[r2SCAN + one-dimensional multiphonon theory with HSE06 coupling] hafnon (HfSiO4), N at the O position, net spin moment: 0 μB for charge +1, 1 μB for charge 0 (remark: one charge is never the lowest (negative U); the same atoms are lower as another defect; the spin is unsure; a lower electronic state was found; one vibration describes it poorly; from an extrapolated curve; other routes probably dominate; such values missed their lab check badly, and real capture can be far faster): direct nonradiative multiphonon electron capture cross section at T = 300 K, initial charge state +1 = 2.6e-15 cm²
[DD-r2SCAN + one-dimensional multiphonon theory with HSE06 coupling] wurtzite GaN, vacant Ga site neighboring Si at the Ga position, net spin moment: 1 μB for charge -1, 0 μB for charge -2 (remark: from an extrapolated curve; other routes probably dominate; such values missed their lab check badly, and real capture can be far faster): hole capture cross-section σ_p at 300 K via direct multiphonon emission, defect charge q = -2 before capture = 1.2e-21 cm²